Q: What does DFT-r2SCAN give for Sr3In3Sn8 [Immm]?
A: The L* value is 85, the CIELAB a* (+ red, − green) is 0.00, the b* value is 0.00 and the colour coordinate C* (CIELAB) is 0.00.